When MoO₂Cl₂ on Si-terminated Mo₃Si(110) with 3.7 preadsorbed N(CH₃)₂ per nm² (1.35 nm² of surface per periodic cell) is calculated with r²SCAN+rVV10//rev-vdW-DF2 (remark: the same calculation in rev-vdW-DF2 missed its lab check on clean surfaces; the layer rearranges into a higher form than its reference, and a lower one may exist; the search may have missed a lower arrangement of the layer), the E_ads (negative if bound) is -3.06 eV.

We ran LDA + Kubo-Greenwood on PBEsol geometries on chemical (antisite) disorder in YSi (space group Cmcm, #63) (long-range order parameter S = 0.75, with 1 fully ordered and 0 fully disordered, static lattice, directionally averaged) (remark: not checked against measurements; the lattice partly rebuilt itself on relaxing; a cell changed shape, which a film might not allow) and found that its residual resistivity ρ_0 is 218 μΩ·cm.

When Ir(acac)(CO)2 adsorbed on Ir(211) precovered with 7.7 NH per nm² (1.82 nm² cell, acac: acetylacetonate) is calculated with optB88-vdW//rev-vdW-DF2 (remark: the same calculation in rev-vdW-DF2 missed its lab check on clean surfaces; it may split as it lands), the E_ads (negative if bound) is -1.98 eV and the ΔΔE_ads vs. clean surface (positive = weaker binding) is 2.27 eV.

We ran HSE06 on the F–Li complex (Fᵢ–Li_Ga) in wurtzite GaN (charge -2, spin 1/2, about Cs symmetry, nucleus: F with 1 Li at 1.76 Å, part of the defect, 2.18 Å from the atom with the most spin) (remark: in a test radical the isotropic part was over 25% off the all-electron value) and found that its ¹⁹F hyperfine A-tensor eigenvalue with the smallest absolute value is 123 MHz, its intermediate-magnitude principal value of the ¹⁹F hyperfine tensor is 126 MHz, its principal value of A(¹⁹F) with the largest magnitude is 622 MHz and its core contribution to the ¹⁹F Fermi-contact hyperfine coupling is -112 MHz.

When NH2 adsorbed on Ru(10-15) precovered with 1.8 (EtCp) per nm² (1.69 nm² cell) is calculated with rev-vdW-DF2, the net QTAIM charge on the adsorbate is -0.36 e, the work function change upon adsorption, ΔΦ is -0.18 eV and the highest harmonic wavenumber of the adsorbate is 3436 cm^-1.

When an F atom (in F4W; bonded to W; accepting an H bond from O; one of 2 alike) of the adsorbed product of the step O-H* + O-WF5* → (O)2WF4* + HF (earlier: WF6 binds at O-H and loses F as HF) on α-cristobalite SiO₂(101) slab with single (Q3) silanols at a coverage of 4.9 nm⁻² (coverage = 0.61/nm2) is calculated with PBEsol ΔSCF on r²SCAN+rVV10 geometries (remark: not checked against measurements; the product may have lower forms; less sure, as electrons probably drifted into a level that the hole pulls down), the F 1s binding energy shift relative to F bonded to W in gas-phase WF₆ is -1.52 eV.

When the etch step (*Si)3SiH + Br(g) → (*Si)3Si• + HBr(g) (Br• taking H) on slab of Si(111) whose top-layer atoms are each capped with one H (computational cell spanning 1.15 nm² in the surface plane) is calculated with HSE06-D3(BJ)//r²SCAN+rVV10 (remark: this method missed its lab check on barriers; a barrierless path may exist; semilocal DFT tends to lower or remove radicals' barriers; the product is barely a minimum; the saddle may be that of another motion), the E(TS) − E(adsorbed products) is 0.00 eV and the overall barrier height (greatest energy of any state above any preceding one, desorption steps included) is 0.31 eV.

We ran r²SCAN + one-dimensional multiphonon theory with HSE06 coupling on Mg on the Ti site in anatase TiO₂ (net spin moment: 1 μB for charge -1, 0 μB for charge -2) (remark: one charge is never the lowest (negative U); the host also self-traps holes; from an extrapolated curve; such values missed their lab check badly, and real capture can be far faster) and found that its hole trapping cross-section at 300 K, direct multiphonon mechanism, trap charge -2 before capture is 1.1e-15 cm².

We ran r²SCAN+rVV10 on free-standing wz-ZnO(0001) (bulk space group P6_3mc, thickness of 6 cation layers) ((2×2) surface cell, NH₂⁻ on the positive face and H⁺ on the negative face, 1 of each added per 36 Å²) (remark: not checked against measurements) and found that its average Bader charge on the cations of cation plane 1, counting from the surface with positive polarization charge is 1.22 e, its average Bader charge on the cations of cation plane 2, counting from the surface with positive polarization charge is 1.26 e, its average Bader charge on the cations of cation plane 3, counting from the surface with positive polarization charge is 1.27 e, its average Bader charge on the cations of cation plane 4, counting from the surface with positive polarization charge is 1.27 e, its average Bader charge on the cations of cation plane 5, counting from the surface with positive polarization charge is 1.27 e and its average Bader charge on the cations of cation plane 6, counting from the surface with positive polarization charge is 1.29 e.

When brittle cleavage along a (111) sheet of S solutes occupying Si lattice sites in CoSi₂ (space group Fm3̄m, #225) (CaF2-type structure, S areal density 2.05 nm⁻² or 1 per 4 in-plane primitive cells, neutral supercell, cut between layers spaced 1.53 Å, Si outermost on both faces) is calculated with RPBE on rescaled r²SCAN geometries (remark: not checked against measurements), the relaxed ΔW_sep per S atom (bulk-to-surface E_seg, negative if embrittling) is -1.80 eV, the relative shift of the relaxed separation work from the pure-crystal value is -21.8 % and the relaxed cleavage energy (sum over both faces) is 2.05 J/m^2.

We ran optB88-vdW//rev-vdW-DF2 on the reaction Zr(CH3O)(MeCp)2(CH3)* → Zr(CH3O)(MeCp)2* + CH3* on Al-terminated D023-ZrAl3(110) (remark: this method puts whole depositions too far uphill) and found that its ΔE of reaction with adsorbates at infinite separation is -0.71 eV.

We ran HISS on an Al vacancy in the interfacial region of pseudomorphic Al₀.₅Ga₀.₅N on GaN(0001) (interface 1 (Ga-polar (0001) GaN vs Al₀.₅Ga₀.₅N), 4.1 Å into Al₀.₅Ga₀.₅N, 4 N nearest neighbours) (remark: one site in one model; a metastable level in HSE06; the defect moves or rebonds away from this site; not converged with the cell's size; the same calculation in HSE06 missed its lab check) and found that its energy of the +3/+2 transition level relative to the valence-band edge of GaN is 1.43 eV.